DFT results

crystal; space group; system; functional; result
tetragonal RbAgC₂; P4/mmm, #123; -; rSCAN; volume per atom 26.7 Å3/atom
HfZrPdS6; P1; +2% biaxial strain in the (010) plane, other dimensions held; HLE16; hole effective mass (harmonic mean over directions) 1.003 m0
NpSO₅; -; atomically thin sheet, +2.4% biaxial strain in its plane; HISS; largest local magnetic moment (spin contribution) 0.792 μB
trigonal Zr₂TiTaS₈; P3̄m1, #164; -; r2SCAN+D3(BJ); volume per atom 20.9 Å3/atom
cubic HfFeRhIn; F4̄3m, #216; -; LDA (VWN); "average DOS within approximately ±0.2 eV of the Fermi level 0.249 states/eV per atom; mean Fermi velocity ⟨vF⟩ 2.779 10⁵ m/s"
trigonal RhAgNiAl₅; P3m1, #156; at 4 GPa; HSE06 hybrid DFT; theoretical band gap 0.00 eV
monoclinic NaHSe; P2₁/m, #11; -; BEEF-vdW; electron effective mass m* 0.28 m0
rhombohedral K₃Ag₃SbAs; R3m, #160; at 6 GPa; PET-OMat-S (machine-learned potential); volume per atom 25.4 Å3/atom